Simulation summary

Formula; Space group; Functional; Remark; Result; measured
NbReS3Se; P3m1, no. 156; PBE+D3(BJ); -; "calculated density 6.804 g/cm3; mean nearest-neighbor separation 2.446 Å; cell length a 3.292 Å; c 11.81 Å; mean distance between the niobium site and the 6 closest atoms 2.515 Å"; -
Sn3Sb2; Pn-3m, no. 224; GGA-PBEsol; -; "calculated density 5.665 g/cm3; mean nearest-neighbor separation 3.056 Å; cell length a 7.057 Å; mean distance between the antimony site and the 6 closest atoms 3.056 Å"; -
2H-SiGe; -; GGA-PBE; -; "calculated density 3.820 g/cm3; mean nearest-neighbor separation 2.418 Å; cell length a 3.942 Å; c 6.508 Å; mean distance between the germanium site and the 4 closest atoms 2.423 Å"; -
zinc-blende ZnSe; F-43m, no. 216; GGA-PBE; -; "calculated density 5.088 g/cm3; mean nearest-neighbor separation 2.483 Å; cell length a 5.733 Å; mean distance between the zinc site and the 4 closest atoms 2.483 Å"; density 5.27 g/cm³ (zincblende), a = 5.671 Å (300 K)
TaWCN; Pmm2, no. 25; GGA-PBE; -; "calculated density 15.02 g/cm3; mean nearest-neighbor separation 2.210 Å; cell length a 2.868 Å; b-axis length 2.951 Å; c 10.21 Å; mean distance between the tungsten site and the 6 closest atoms 2.208 Å"; -
Cu6S5Te; P3m1; GGA-PBE; -; "calculated density 4.885 g/cm3; mean nearest-neighbor separation 2.282 Å; cell length a 3.676 Å; c 19.44 Å; mean distance between the copper site and the 4 closest atoms 2.322 Å"; -
LiCu3In2; P-3m1, no. 164; GGA-PBE; -; "calculated density 6.300 g/cm3; mean nearest-neighbor separation 2.548 Å; cell length a 4.235 Å; c 14.50 Å; mean distance between the indium site and the 6 closest atoms 2.736 Å"; -
Ca2TiMnBi4; P-4m2, no. 115; GGA-PBEsol; doubtful; "calculated density 8.017 g/cm3; mean nearest-neighbor separation 3.014 Å; cell length a 4.411 Å; c 10.85 Å; mean distance between the titanium site and the 8 closest atoms 2.967 Å"; -
In; Pm-3m, no. 221; GGA-PBE; doubtful; "calculated density 6.581 g/cm3; mean nearest-neighbor separation 3.071 Å; mean distance between the indium site and the 6 closest atoms 3.071 Å"; In (distorted fcc, I4/mmm): density 7.3 g/cm³
ZrBrCl; P4/nmm, no. 129; GGA-PBE; -; "calculated density 4.946 g/cm3; mean nearest-neighbor separation 2.794 Å; cell length a 4.641 Å; c 6.441 Å; mean distance between the zirconium site and the 8 closest atoms 2.828 Å"; -
V2S5; I4/mmm, no. 139; GGA-PBEsol; -; "calculated density 2.198 g/cm3; mean nearest-neighbor separation 2.179 Å; cell length a 6.054 Å; c 10.81 Å; mean distance between the sulfur site and the 2 closest atoms 2.198 Å"; V2S5 (phase not stated): density 3 g/cm³ (288 to 298 K)
AuAlSe2; P3m1; GGA-PBE; -; "calculated density 5.950 g/cm3; mean nearest-neighbor separation 2.478 Å; cell length a 4.239 Å; mean distance between the aluminum site and the 4 closest atoms 2.559 Å"; -
Ta2NbP3; P3m1, no. 156; r²SCAN; -; "calculated density 7.700 g/cm3; mean nearest-neighbor separation 2.406 Å; cell length a 3.470 Å; c 22.66 Å; mean distance between the phosphorus site and the 4 closest atoms 2.422 Å"; -
SnPt2Se6; P-3m1, no. 164; PBE+D3(BJ); -; "calculated density 8.379 g/cm3; mean nearest-neighbor separation 2.594 Å; cell length a 3.796 Å; c 15.61 Å; mean distance between the selenium site and the 3 closest atoms 2.595 Å"; -
InNbO2S2; Cmmm, no. 65; GGA-PBE; -; "calculated density 4.969 g/cm3; mean nearest-neighbor separation 2.175 Å; cell length a 6.763 Å; b-axis length 8.940 Å; c 3.359 Å; mean distance between the niobium site and the 2 closest atoms 1.988 Å"; -
Nb3Sn; Pm-3m, no. 221; GGA-PBE; -; "calculated density 8.774 g/cm3; mean nearest-neighbor separation 2.985 Å; cell length a 4.221 Å; mean distance between the niobium site and the 12 closest atoms 2.985 Å"; Nb3Sn (Cr3Si type, Pm-3n): density 8.95 g/cm³
GaAl2F9; P4/mmm, no. 123; GGA-PBEsol; -; calculated density 3.318 g/cm3; -
SnCO4; P2, no. 3; GGA-PBEsol; -; "calculated density 5.063 g/cm3; mean nearest-neighbor separation 1.528 Å; cell length a 5.168 Å; b-axis length 4.172 Å; c 8.890 Å; β (conventional cell) 91.88 deg"; -
In2LiGe; F-43m, no. 216; r²SCAN; -; "calculated density 5.847 g/cm3; mean nearest-neighbor separation 3.055 Å; cell length a 7.056 Å; mean distance between the indium site and the 8 closest atoms 3.055 Å"; -
AgBiNb2O6; Pmm2, no. 25; GGA-PBEsol; -; "calculated density 7.983 g/cm3; mean nearest-neighbor separation 2.038 Å; cell length a 3.708 Å; b-axis length 7.759 Å; c 4.328 Å; mean distance between the silver site and the 16 closest atoms 2.940 Å"; -
Pb2GaVO6; P4/mmm, no. 123; GGA-PBE; -; "calculated density 8.642 g/cm3; mean nearest-neighbor separation 2.071 Å; cell length a 3.915 Å; c 7.912 Å; mean distance between the vanadium site and the 6 closest atoms 1.921 Å"; -
HfZrAu2Al2; P-62m, no. 189; GGA-PBEsol; -; "calculated density 10.96 g/cm3; mean nearest-neighbor separation 2.679 Å; cell length a 6.779 Å; c 8.196 Å; first-shell ⟨d⟩ at the Au site 2.756 Å"; -
Pb3VMnO8; R3m, no. 160; GGA-PBEsol; -; "calculated density 7.748 g/cm3; mean nearest-neighbor separation 1.871 Å; cell length a 5.623 Å; c 20.09 Å; first-shell ⟨d⟩ at the Pb site 2.716 Å"; -
Mg2InPO2; I4/mmm; GGA-PBEsol; -; "calculated density 4.350 g/cm3; mean nearest-neighbor separation 2.185 Å; cell length a 3.864 Å; c 11.57 Å; mean distance between the indium site and the 2 closest atoms 2.351 Å"; -